Calculated properties

Crystal; System; Functional; Remark; Nearest N neighbour distance from the Si solute [angstrom]; Nearest Ir neighbour distance from the Si solute [angstrom]; net Bader charge of the Si solute [e]; Voronoi atomic volume of segregated Si [Å^3]
Si at the coincidence interface of Ir(111) with N-terminated TiN(111); most stable site, one solute atom per 1.02 nm², matched at 16:13 surface cells, rotated by 13.9°, TiN strained by 0.8% and 0.8%; r²SCAN; an idealized interface, with no sites tried inside the TiN; 1.76; 2.37; 1.99; 14.7